DFT results

DFT-r2SCAN run on magnesium mercury zinc sulfide (Mg2HgZnS4) in #121 finished: longitudinal e_max = 0.36 C/m², largest longitudinal piezoelectric modulus d = 5.6 pC/N, largest shear piezoelectric modulus d = 10.1 pC/N, hydrostatic d coefficient magnitude = 0.0 pC/N, maximum longitudinal g coefficient = 65.8 mV m/N, highest thickness coupling coefficient k_t² = 1.5 %